Calculated properties

Ba4Ag3Ga in Pmm2, no. 25 / r2SCAN / ratio of absorption cross-section to particle volume for a small sphere suspended in water at wavelengths of 400 to 700 nm 35 μm²/μm³ / ratio of absorption cross-section to particle volume for a small sphere suspended in water at wavelengths of 700 to 1350 nm 7.9 μm²/μm³
Ti3PtC in Cmcm, no. 63 / r2SCAN / ratio of absorption cross-section to particle volume for a small sphere suspended in water at wavelengths of 400 to 700 nm 15 μm²/μm³ / ratio of absorption cross-section to particle volume for a small sphere suspended in water at wavelengths of 700 to 1350 nm 4.6 μm²/μm³
Na2CuSe2 in Cmc21, no. 36 / r2SCAN / ratio of absorption cross-section to particle volume for a small sphere suspended in water at wavelengths of 400 to 700 nm 9.4 μm²/μm³ / ratio of absorption cross-section to particle volume for a small sphere suspended in water at wavelengths of 700 to 1350 nm 22 μm²/μm³
Sr2PdPtSn4 in Amm2, no. 38 / r2SCAN / ratio of absorption cross-section to particle volume for a small sphere suspended in water at wavelengths of 400 to 700 nm 16 μm²/μm³ / ratio of absorption cross-section to particle volume for a small sphere suspended in water at wavelengths of 700 to 1350 nm 8.9 μm²/μm³
InCr2S4 in Fd-3m, no. 227 / r2SCAN / ratio of absorption cross-section to particle volume for a small sphere suspended in water at wavelengths of 400 to 700 nm 7.5 μm²/μm³ / ratio of absorption cross-section to particle volume for a small sphere suspended in water at wavelengths of 700 to 1350 nm 12 μm²/μm³
Ti4As3 in I-43d / r2SCAN / ratio of absorption cross-section to particle volume for a small sphere suspended in water at wavelengths of 400 to 700 nm 17 μm²/μm³ / ratio of absorption cross-section to particle volume for a small sphere suspended in water at wavelengths of 700 to 1350 nm 5.2 μm²/μm³
BaPtAgBi2 in P4/nmm, no. 129 / r2SCAN+rVV10 / ratio of absorption cross-section to particle volume for a small sphere suspended in water at wavelengths of 400 to 700 nm 17 μm²/μm³ / ratio of absorption cross-section to particle volume for a small sphere suspended in water at wavelengths of 700 to 1350 nm 8.3 μm²/μm³
Y2NiP2 in P63/mmc, no. 194 / r2SCAN / ratio of absorption cross-section to particle volume for a small sphere suspended in water at wavelengths of 400 to 700 nm 15 μm²/μm³ / ratio of absorption cross-section to particle volume for a small sphere suspended in water at wavelengths of 700 to 1350 nm 6.4 μm²/μm³
ScIr2Ga in Fm-3m / r2SCAN / ratio of absorption cross-section to particle volume for a small sphere suspended in water at wavelengths of 400 to 700 nm 14 μm²/μm³ / ratio of absorption cross-section to particle volume for a small sphere suspended in water at wavelengths of 700 to 1350 nm 3.3 μm²/μm³
VCrMn2 in P4/mmm / r2SCAN / ratio of absorption cross-section to particle volume for a small sphere suspended in water at wavelengths of 400 to 700 nm 12 μm²/μm³ / ratio of absorption cross-section to particle volume for a small sphere suspended in water at wavelengths of 700 to 1350 nm 7.0 μm²/μm³
Y6ZnAl5 in Cmmm / r2SCAN / ratio of absorption cross-section to particle volume for a small sphere suspended in water at wavelengths of 400 to 700 nm 12 μm²/μm³ / ratio of absorption cross-section to particle volume for a small sphere suspended in water at wavelengths of 700 to 1350 nm 2.4 μm²/μm³
YCuO3 in P63cm, no. 185 / r2SCAN / ratio of absorption cross-section to particle volume for a small sphere suspended in water at wavelengths of 400 to 700 nm 24 μm²/μm³ / ratio of absorption cross-section to particle volume for a small sphere suspended in water at wavelengths of 700 to 1350 nm 6.9 μm²/μm³
Pr3Sn5 in Cmcm / r2SCAN / ratio of absorption cross-section to particle volume for a small sphere suspended in water at wavelengths of 400 to 700 nm 12 μm²/μm³ / ratio of absorption cross-section to particle volume for a small sphere suspended in water at wavelengths of 700 to 1350 nm 4.6 μm²/μm³
AgTe5 in Cm / r2SCAN+rVV10 / ratio of absorption cross-section to particle volume for a small sphere suspended in water at wavelengths of 400 to 700 nm 11 μm²/μm³ / ratio of absorption cross-section to particle volume for a small sphere suspended in water at wavelengths of 700 to 1350 nm 3.9 μm²/μm³
Zr3Ni4 in R-3, no. 148 / r2SCAN / ratio of absorption cross-section to particle volume for a small sphere suspended in water at wavelengths of 400 to 700 nm 13 μm²/μm³ / ratio of absorption cross-section to particle volume for a small sphere suspended in water at wavelengths of 700 to 1350 nm 4.9 μm²/μm³
Ba2ZnBiAs in Cmc21 / r2SCAN+rVV10 / ratio of absorption cross-section to particle volume for a small sphere suspended in water at wavelengths of 400 to 700 nm 9.5 μm²/μm³ / ratio of absorption cross-section to particle volume for a small sphere suspended in water at wavelengths of 700 to 1350 nm 1.9 μm²/μm³